Task: estimate the DFT-LDA result for the v_O⁰ defect (site 1 of 2) in K₂Zn₃O₄ (space group C2/c) (supercell size: 36 atoms, reference: pure elements) (remark: doubtful: it includes the strain energy of another functional's geometry).
Answer: energy of formation 4.15 eV

Q: What does optB88-vdW give for the v_La⁰ defect (next to 8 Ge and 8 Pd) in La₂Pd₄Ge₃As (space group P4mm) (supercell size: 30 atoms, reference: pure elements) (remark: doubtful: it includes the strain energy of another functional's geometry)?
A: The energy of formation is 4.29 eV.

Q: What does DFT (r2SCAN) give for the v_Pd⁰ defect in MgRhPdGa (space group F4̄3m) (supercell size: 32 atoms, reference: pure elements)?
A: The energy of formation is 1.35 eV.

Q: What does SG4 give for the v_Ta⁰ defect (site 2 of 3) in Ta₅Nb₆Pd (space group Immm) (supercell size: 24 atoms, reference: pure elements) (remark: doubtful: it includes the strain energy of another functional's geometry)?
A: The energy of formation is 2.81 eV.

Task: estimate the hybrid DFT (HSE06) result for the v_Sn⁰ defect in CuSnSb₂ (space group I4̄2d) (supercell size: 32 atoms, reference: pure elements) (remark: doubtful: it includes the strain energy of another functional's geometry).
Answer: energy of formation 2.00 eV

Q: What does DFT (PBEsol) give for the v_Au⁰ defect in ZrAuGaSn (space group Pmmm) (supercell size: 32 atoms, reference: pure elements)?
A: The energy of formation is 1.14 eV.

Q: What does SG4 give for the Ti_W⁰ defect in Ti₃WAl₂ (space group P4/mmm) (supercell size: 24 atoms, reference: pure elements) (remark: doubtful: it includes the strain energy of another functional's geometry)?
A: The energy of formation is 0.25 eV.

Task: estimate the DFT (PBEsol) result for a neutral Sr vacancy (site 1 of 2) in Sr4HfCoO8 (space group Cmmm) (28-atom cell, from the pure elements).
Answer: energy of formation 7.21 eV

Task: estimate the DFT-LDA result for the Co_Zr⁰ defect in ZrCo₅ (space group F4̄3m) (Co-rich environment, 24 atoms per supercell) (remark: doubtful: it includes the strain energy of another functional's geometry).
Answer: energy of formation 2.53 eV

Task: estimate the DFT (PBEsol) result for the v_Y⁰ defect (next to 2 Bi, 1 Si and 3 Te) in Y₈SiBi₃Te₄ (space group R3̄m) (supercell size: 32 atoms, reference: pure elements).
Answer: energy of formation 2.58 eV

Task: estimate the SG4 result for the v_Sc⁰ defect in L12 ScIr₃ (Sc-rich environment, 32 atoms per supercell) (remark: doubtful: it includes the strain energy of another functional's geometry).
Answer: energy of formation 5.27 eV

Q: What does rVV10 give for the v_Hf⁰ defect (site 1 of 4) in ordered Hf₀.₈Ti₀.₂S₀.₈Se₁.₂ (space group P3m1) (supercell size: 45 atoms, reference: pure elements)?
A: The energy of formation is 6.66 eV.

Task: estimate the DFT (PBEsol) result for the v_Ag⁰ defect in AgSn₄ (space group C2/m) (Sn-rich environment, 30 atoms per supercell).
Answer: energy of formation 0.29 eV

Q: What does r2SCAN-L give for the Cuᵢ⁰ defect in ordered Cd₀.₂₅Hg₀.₂₅Zn₀.₅Te (space group Amm2) (supercell size: 32 atoms, reference: pure elements) (remark: doubtful: it includes the strain energy of another functional's geometry)?
A: The energy of formation is 1.93 eV.

Task: estimate the r2SCAN+D3(BJ)-ATM result for the Se_S⁰ defect (site 8 of 8) in ordered HfS₁.₆Se₀.₄ (space group P3m1) (supercell size: 45 atoms, reference: pure elements).
Answer: energy of formation 0.50 eV

Task: estimate the hybrid DFT (HSE06) result for the v_B⁰ defect in Na₃BS₃ (space group C2/c) (supercell size: 28 atoms, reference: pure elements) (remark: doubtful: it includes the strain energy of another functional's geometry).
Answer: energy of formation 3.07 eV